First-principles data

GGA-PBE predicts that calcium incorporated on the sodium sublattice (Ca_Na) in sodium bifluoride (space group I4/mcm) (substitution level 1/8) (remark: doubtful: it includes the strain energy of another functional's geometry) has a substitutional energy of 0.67 eV.
r²SCAN gives Y substituting for Sc in ScInAl2O6 (space group R3) (1 in 4) (remark: doubtful: it includes the strain energy of another functional's geometry) a substitutional energy of 0.02 eV.
PBE+D3(BJ) predicts that phosphorus incorporated on the selenium sublattice (P_Se) in Mo2S2SeTe (space group P3m1) (substitution level 1/4) has a substitutional energy of 0.96 eV.
PET-OMat-S (machine-learned potential) gives indium incorporated on the tin sublattice (In_Sn) in Sn2RbKO3 (space group R-3m) (substitution level 1/8) a substitutional energy of 0.85 eV.
PBE+D3(BJ) gives iodine incorporated on the selenium sublattice (I_Se) in HgCdSSe (space group P3m1) (substitution level 1/9) (remark: doubtful: it includes the strain energy of another functional's geometry) a substitutional energy of 0.05 eV.
PBE+D3(BJ) predicts that arsenic incorporated on the sulfur sublattice (As_S) (next to 3 Mo) in MoTiS4 (space group P-6m2) (substitution level 1/16) has a substitutional energy of 1.83 eV.
PET-MAD-S 1.6 (machine-learned potential) gives Bi substituting for Te (site 3 of 4) in hexagonal GeSb4Te7 (space group P-3m1) (1 in 21) (remark: doubtful: it includes the strain energy of another functional's geometry) a substitutional energy of 1.04 eV.
GGA-PBEsol predicts that gallium incorporated on the aluminum sublattice (Ga_Al) in CuAl2 (space group Immm) (substitution level 1/18) has a substitutional energy of 0.04 eV.
WC gives nitrogen incorporated on the oxygen sublattice (N_O) (next to 1 W) in MoWO6 (space group P4/nmm) (substitution level 1/24) (remark: doubtful: it includes the strain energy of another functional's geometry) a substitutional energy of 4.90 eV.
GGA-PBE predicts that Si substituting for As (next to 6 Hf and 3 Ru) in Hf2Ru2AsP (space group P-6) (1 in 6) (remark: doubtful: it includes the strain energy of another functional's geometry) has a substitutional energy of -0.41 eV.
PET-OMat-S (machine-learned potential) predicts that lanthanum incorporated on the strontium sublattice (La_Sr) in Ti2CaSrO6 (space group I-42m) (substitution level 1/4) has a substitutional energy of -1.53 eV.
PET-OMat-S (machine-learned potential) gives Ga substituting for Ge (next to 1 Au, 3 Pt and 6 Zn) in PtAuZn2Ge2 (space group R3m) (1 in 8) a substitutional energy of -0.29 eV.
MACE-MPA-0 (machine-learned potential) gives platinum incorporated on the nickel sublattice (Pt_Ni) in Ni2HfSi2 (space group I4/mmm) (substitution level 1/10) a substitutional energy of -0.12 eV.
LAK predicts that N substituting for O in rutile HfO2 (space group P42/mnm) (1 in 16) (remark: doubtful: it includes the strain energy of another functional's geometry) has a substitutional energy of 5.44 eV.
MACE-MPA-0 (machine-learned potential) gives indium incorporated on the cadmium sublattice (In_Cd) in cadmium thioaluminate (space group I41/amd) (substitution level 1/4) a substitutional energy of 0.43 eV.
GGA-PBE predicts that bismuth incorporated on the selenium sublattice (Bi_Se) in Sn2S3Se (space group Ima2) (substitution level 1/4) (remark: doubtful) has a substitutional energy of 1.40 eV.
GGA-PBEsol gives antimony incorporated on the germanium sublattice (Sb_Ge) in GeSi7 (space group P3m1) (substitution level 1/4) a substitutional energy of 0.95 eV.
PET-OMat-S (machine-learned potential) predicts that substitutional tungsten (W_Nb) in niobium (space group I4/mmm) (1-in-32 doping, with +1.5% equibiaxial strain parallel to (001)) has a substitutional energy of 0.00 eV.
BLYP gives tantalum incorporated on the iridium sublattice (Ta_Ir) in iridium oxide (space group P42/mnm) (substitution level 1/8) (remark: doubtful: it includes the strain energy of another functional's geometry) a substitutional energy of -6.28 eV.
GGA-PBE gives molybdenum incorporated on the titanium sublattice (Mo_Ti) in TaTiSi4 (space group C2) (substitution level 1/5) (remark: doubtful: it includes the strain energy of another functional's geometry) a substitutional energy of 1.32 eV.
GGA-PBE gives copper incorporated on the tin sublattice (Cu_Sn) in Sn2STe (space group R-3m) (substitution level 1/14) (remark: doubtful: it includes the strain energy of another functional's geometry) a substitutional energy of 1.00 eV.
GGA-PBEsol predicts that lead incorporated on the yttrium sublattice (Pb_Y) in Ga2InYN4 (space group I-4) (substitution level 1/4) has a substitutional energy of 4.69 eV.
MACE-MPA-0+D3(BJ) (machine-learned potential) gives lead incorporated on the indium sublattice (Pb_In) (site 2 of 3) in Al2In3As5 (space group R3m) (substitution level 1/12) a substitutional energy of 1.09 eV.
rVV10 predicts that antimony incorporated on the selenium sublattice (Sb_Se) (site 3 of 6) in MoWTeSe3 (space group P1) (substitution level 1/12) has a substitutional energy of 1.81 eV.